Calculated properties

- Fe<sub>6</sub>NiCo [Cmmm]: PET-OMat-S (machine-learned potential) bulk elastic modulus 156 GPa
- Ru<sub>2</sub>Sr<sub>2</sub>CP<sub>2</sub> [C2/m]: PET-OMat-S (machine-learned potential) bulk elastic modulus 78 GPa
- Ga2AlAs2Sb [P3m1]: PBEsol bulk elastic modulus 63 GPa
- In<sub>2</sub>B<sub>3</sub>As<sub>3</sub>Sb<sub>2</sub> [Imm2]: PET-OMat-S (machine-learned potential) bulk elastic modulus 69 GPa
- Al<sub>4</sub>Nb<sub>2</sub>Y [I4/mmm]: HSE06 bulk elastic modulus 122 GPa
- ZnLi<sub>2</sub>GeO<sub>4</sub> [I-42m]: SevenNet-l3i5 (machine-learned potential) bulk elastic modulus 90 GPa
- Ru<sub>2</sub>YAsP [I4mm]: PBEsol bulk elastic modulus 165 GPa
- PdNaCsSi<sub>2</sub> [P-6m2]: PBEsol bulk elastic modulus 23 GPa
- GaAl<sub>2</sub>Sc<sub>2</sub>N<sub>5</sub> [R-3m]: PET-OMat-S (machine-learned potential) bulk elastic modulus 213 GPa
- BiInLiCs [R3m]: r²SCAN bulk elastic modulus 17 GPa
- AlNiIrMn [Pmmm]: PBEsol bulk elastic modulus 206 GPa
- Co<sub>2</sub>FeGe [P4/mmm]: PBEsol bulk elastic modulus 209 GPa
- TaCaN<sub>2</sub> [I4<sub>1</sub>/amd]: PBEsol bulk elastic modulus 211 GPa
- SnZnCu<sub>2</sub>S<sub>2</sub>Se<sub>2</sub> [C2]: PET-OMAD-S (machine-learned potential) bulk elastic modulus 69 GPa
- InSbTe<sub>2</sub> [Fd-3m]: PET-OMAD-S (machine-learned potential) bulk elastic modulus 35 GPa
- Al<sub>3</sub>Pu [Pm-3m]: PBEsol (remark: not the ground state) bulk elastic modulus 85 GPa
- Mn<sub>4</sub>Pt<sub>3</sub> [R3]: PBEsol (remark: not the ground state) bulk elastic modulus 149 GPa
- GaIn<sub>6</sub>Sr<sub>2</sub> [P-3m1]: HSE06 bulk elastic modulus 39 GPa
- Zr<sub>3</sub>Sb<sub>4</sub> [I4/mmm]: PET-OMAD-S (machine-learned potential) bulk elastic modulus 84 GPa
- OsMoTa<sub>2</sub> [Fm-3m], lattice fixed to that of Ta<sub>2</sub>MoFe: PBEsol bulk elastic modulus 366 GPa
- VPSe [Immm]: PET-OMat-S (machine-learned potential) bulk elastic modulus 119 GPa
- GaBN<sub>2</sub> [P3m1]: PBEsol bulk elastic modulus 246 GPa
- BaMgAg2P2O8 [P-3]: PBEsol bulk elastic modulus 98 GPa
- RuLaSbO<sub>6</sub> [P312]: PBEsol bulk elastic modulus 145 GPa
- Pt<sub>5</sub>IrWTa [Amm2]: PET-OMat-S (machine-learned potential) bulk elastic modulus 269 GPa
- NbTlLi<sub>2</sub>O<sub>4</sub> [I-42m]: SevenNet-l3i5 (machine-learned potential) bulk elastic modulus 44 GPa
- Cd<sub>5</sub>BeS<sub>4</sub>Te<sub>2</sub> [P3m1]: MACE-MPA-0 (machine-learned potential) bulk elastic modulus 46 GPa
- PdFr<sub>2</sub>H<sub>4</sub> [I4/mmm]: PBEsol bulk elastic modulus 13 GPa
- ZnHg<sub>3</sub>S<sub>2</sub>Se<sub>2</sub> [P3m1]: Stillinger-Weber (force field) bulk elastic modulus 65 GPa
- In4BSb2As3 [R3m]: PET-OMAD-S (machine-learned potential) bulk elastic modulus 52 GPa
- CdAg<sub>2</sub>GeSe<sub>2</sub>Te<sub>2</sub> [P1]: PET-MAD-S 1.6 (machine-learned potential) bulk elastic modulus 39 GPa
- VMnAl2 [P4/mmm]: r²SCAN (remark: doubtful) bulk elastic modulus 126 GPa